Computed values

According to r²SCAN with the gap of HSE06, with independent particles, orthorhombic Ba₉Pb₁₆Zr₆Ti₂O₂₅Se₂S₁₄ (space group Fmm2, no. 42) (gap: HSE06, wavelength: 325, period: 89, width: 27, height: 134) has a film refractive index at 325 nm of 2.53 and a film extinction coefficient at 325 nm of 2.62.